Task: estimate the r2SCAN+rVV10 with HSE06 band edges result for the NiSi(001)/GdTaO4(001) contact (remark: this method failed a lab check: a barrier's change between two metals on one substrate; 4f levels left out).
Answer: n-type Schottky barrier 1.55 eV and p-type Schottky barrier 4.06 eV

Q: What does r2SCAN with HSE06 band edges give for Sm on In2AsP(001) (remark: this method failed a lab check: a barrier's change between two contacts on one III–V crystal; this method failed a lab check: a barrier's change between two nitrides or other such compounds on Si or Ge; 4f levels left out)?
A: The n-type Schottky barrier is -0.254 eV and the p-type Schottky barrier is 1.00 eV.

Q: What does r2SCAN+rVV10 with HSE06 band edges give for the Fe3Si(111)/InN(10-10) contact (remark: this method failed a lab check: a barrier's change between two metals on one substrate)?
A: The n-type Schottky barrier is -0.796 eV and the p-type Schottky barrier is 1.48 eV.

Q: What does r2SCAN with hybrid band edges give for In0.8Ta0.2O1.7 on GaN (remark: a learned potential made the glass; this method failed a lab check: barrier for electrons)?
A: The CBO (In0.8Ta0.2O1.7 relative to GaN) is -0.873 eV.

Task: estimate the r2SCAN+rVV10 with HSE06 band edges result for monolayer InSe on Os(0001) (remark: the sheet didn't stay whole; this method failed a lab check: a barrier's change between two contacts, against spectra).
Answer: n-type Schottky barrier 0.954 eV and p-type Schottky barrier 1.46 eV

Task: estimate the r2SCAN+rVV10 with HSE06 band edges result for Fm-3m Al(111) on P-3m1 SnS2(0001), fit 2 (remark: this method failed a lab check: a barrier's change between two metals on one substrate).
Answer: n-type Schottky barrier 1.01 eV and p-type Schottky barrier 1.27 eV

Task: estimate the r2SCAN+rVV10 with HSE06 band edges result for the Ti(10-11)–ML α-In2Se3 (tetrahedral In down) interface (remark: the sheet didn't stay whole; this method failed a lab check: a barrier's change between two contacts, against spectra).
Answer: n-type Schottky barrier 0.481 eV and p-type Schottky barrier 1.06 eV

Q: What does r2SCAN+rVV10 with HSE06 band edges give for P63/mmc Tc(10-11) on F-43m LiZnN(110) (remark: this method failed a lab check: a barrier's change between two metals on one substrate)?
A: The n-type Schottky barrier is 0.311 eV and the p-type Schottky barrier is 1.59 eV.